[r²SCAN] K3AgF4 (Pm-3m): minimum optical vibrational frequency = 38 cm-1, negative-permittivity bandwidth in the 30–330 cm⁻¹ range = 169 cm-1